MgZnO2 (Pmc21) with Mo on 3.12% of the Zn sites (6.6×10²⁰ cm⁻³), ordered alloy, periodic array of neutral dopants, at the undoped r2SCAN lattice, site symmetry 1, no spin-orbit coupling
functional: DFT-r2SCAN
remark: not checked against measurements; another form is close in energy, and other methods may prefer it
shift on doping of the lowest level into which the conduction band edge splits (majority spin): -0.160 eV
spectral weight of the lowest level into which the conduction band edge splits (majority spin): 58 %
shift on doping of the second-lowest level into which the conduction band edge splits (majority spin): 0.152 eV
spectral weight of the second-lowest level into which the conduction band edge splits (majority spin): 39 %

HfZrO4 (Pc, monoclinic), vacancy–Si defect pair (V_O–Si_Hf), polar orthorhombic phase, Hf and Zr in alternate (001) planes, charge +1, spin 1/2, on the O site with 2 Hf and 2 Zr at a mean 2.19 Å, about C1 symmetry, nucleus: Hf with 7 O at 2.07 to 2.26 Å, 3.77 Å from the atom with the most spin
functional: DFT-HSE06
remark: hardly checked against measurements for such a metal; this charge is never the stable one; the isotropic part lacks core polarization
principal ¹⁷⁷Hf hyperfine value (smallest in size): 11.4 MHz
principal ¹⁷⁷Hf hyperfine value (middle in size): 11.5 MHz
principal ¹⁷⁷Hf hyperfine value (largest in size): 13.0 MHz